Simulation summary

HSE06-D3(BJ)//r²SCAN+rVV10 run on otherwise H-covered Si(001)-2×1, calculated in a cell of four dimers, reaction Cl* + H* → HCl(g) (recombinative desorption) at neighbouring atoms of two dimers in one row (Si-Cl and Si-H), 1.18 nm² cell (remark: not checked against measurements) finished: reaction energy ΔEr to the isolated products = 3.15 eV, reaction energy, final state = products on the surface before desorption = 3.05 eV, E_des of the gaseous product = 0.10 eV
RPBE//rev-vdW-DF2 run on dissociation of adsorbed BCl into adsorbed B and Cl on W(110) (remark: not checked against measurements) finished: reaction energy relative to isolated adsorbed species, without coadsorbate interactions = -0.29 eV